First-principles data

Randomly placed interstitial O atoms in TiSi2 in Cmcm (12.1 per 100 lattice sites) was studied in DFT (PBEsol) (remark: the interstitials may not be on their most stable site; a cell changed shape, which a film might not allow), where its energy change per interstitial if started instead on the site found by a later DFT search equals 0.06 eV.